Within MACE-MPA-0 (machine-learned potential), the (100) surface of Zn5Se4Te (I-4m2) (8.3 Å film) is found to have a surface formation energy of 0.27 J m-2. Within DFT-PBE, CuSi2P3 (11-20) (P3m1) (3.8 Å thick) is found to have a surface formation energy of 0.41 J m-2. ThBi2 (1 0 0) (P4/nmm) (6.8 Å thick) was studied in DFT-PBEsol, where its surface formation energy equals 1.04 J m-2. Within DFT-PBE, scheelite-type lutetium orthovanadate (0 0 1) (8.2 Å thick) (remark: doubtful: it includes the strain energy of another functional's geometry) is found to have a surface formation energy of 0.57 J m-2. Within MACE-MPA-0 (machine-learned potential), Hf3TiO8 (0 1 0) (Immm) (10.0 Å thick) is found to have a surface formation energy of 0.85 J m-2. 4H hexagonal silver (0001) (7.0 Å thick) was studied in DFT-PBEsol, where its surface formation energy equals 1.04 J m-2. In experiments on Ag (Fm-3m), the mean surface energy is 1.086 J/m². The (010) surface of WMo (Cmmm) (9.0 Å film) was studied in DFT-PBE, where its surface formation energy equals 3.03 J m-2. The (001) surface of β-SbO2 (C2/c) (3.9 Å film) was studied in PBE+rVV10L (remark: doubtful: it includes the strain energy of another functional's geometry), where its surface formation energy equals 1.00 J m-2. Within PBE+D4, In2CTe (11-20) (R3m) (6.0 Å thick) (remark: doubtful: it includes the strain energy of another functional's geometry) is found to have a surface formation energy of 0.75 J m-2. Within DFT-PBE, PdAuAl4 (11-20) (R-3m) (4.2 Å thick) is found to have a surface formation energy of 1.16 J m-2. Within DFT-PBE, MnP-type zirconium monotelluride (0 1 0) (3.8 Å thick) is found to have a surface formation energy of 0.71 J m-2. TaNbN2 (11-20) (P-6m2) (7.3 Å thick) was studied in DFT-PBE (remark: doubtful: it includes the strain energy of another functional's geometry), where its surface formation energy equals 2.97 J m-2.